With r²SCAN+SOC, we obtain for a neutral Y vacancy in Y4Sn3 (I-43d) (28-atom cell) a density of states N(E) averaged over approximately EF ± 0.4 eV of 0.466 states/eV per atom.
Calculations on cubic CaHF (F-43m, no. 216) with HSE06 hybrid DFT yield a calculated bandgap of 6.18 eV.
With PET-OMat-S (machine-learned potential), we obtain for the (010) surface of FeSeS (P21/c) (8.3 Å film) a γ_surf of 0.92 J/m^2.
With HSE06 hybrid DFT, we obtain for a zirconium atom occupying an indium lattice site (ZrIn) in A15 Nb3In (1-in-8 replacement) a density of states N(E) averaged over approximately EF ± 0.4 eV of 0.905 states/eV per atom.
Calculations on the (110) surface of orthorhombic Zr2O (Pnnm, no. 58) (11.4 Å thick film) with DFT (PBEsol) yield a density of states N(E) averaged over approximately EF ± 0.2 eV of 0.728 states/eV per atom.
Calculations on CrRh2 (I41/amd) with vdW-DF yield a density of states N(E) averaged over approximately EF ± 0.4 eV of 1.007 states/eV per atom, a near-EF spin polarization of 33.23 % and a maximum site-projected spin moment of 1.869 Bohr magnetons.
Calculations on a neutral F interstitial in Bi2MnNiO6 (P21/c) (40-atom cell, from the pure elements) with r2SCAN meta-GGA yield an E_form of 0.59 eV.
With BEEF-vdW, we obtain for a cadmium atom occupying a gallium lattice site (CdGa) in monoclinic Ti3Zn2Ga (C2/m, no. 12) (1-in-6 replacement) a density of states N(E) averaged over approximately EF ± 0.4 eV of 0.946 states/eV per atom.
Calculations on the (010) surface of Y2CrMnO6 (P21/c) (8.5 Å film) with DFT (PBEsol) (remark: not the ground state) yield a γ_surf of 1.23 J/m^2.
Calculations on neutral interstitial germanium (Ge_i) in orthorhombic Ca3PdGe3 (Cmcm, no. 63) (28-atom simulation cell) with r2SCAN meta-GGA yield a density of states N(E) averaged over approximately EF ± 0.4 eV of 0.333 states/eV per atom.
With BEEF-vdW, we obtain for monoclinic HfZr5Al6 (C2/m, no. 12) (intermediate defect pair) (remark: doubtful: it includes the strain energy of another functional's geometry) an energy change ΔE on forming the pair from isolated defects of -0.005 eV.
With r2SCAN meta-GGA, we obtain for a tantalum atom occupying a titanium lattice site (TaTi) in a sheet of TiS2 (25% Ta substitution) a work function φ of 5.54 eV.
With r²SCAN+D3(BJ), we obtain for orthorhombic AuAlS2 (Ibam, no. 72) an average electron effective mass of 0.33 mₑ.
With DFT (PBEsol), we obtain for a hafnium atom occupying a vanadium lattice site (Hf_V) in tetragonal V4Co5Sb5 (I-4, no. 82) (1-in-8 replacement) a calculated largest Eg near the Fermi energy of 0.591 eV and a calculated energy gap between occupied and unoccupied states of 0.000 eV.
Calculations on the (100) surface of monoclinic Au8Zn2Sn (C2/m, no. 12) (7.1 Å thick film) with vdW-DF-cx yield a density of states N(E) averaged over approximately EF ± 0.2 eV of 0.267 states/eV per atom.
Calculations on Al5P2As3 (C2) with PET-MAD-S 1.6 (machine-learned potential) (remark: without LO-TO splitting) yield a top zone-centre optical mode of 414 cm^-1.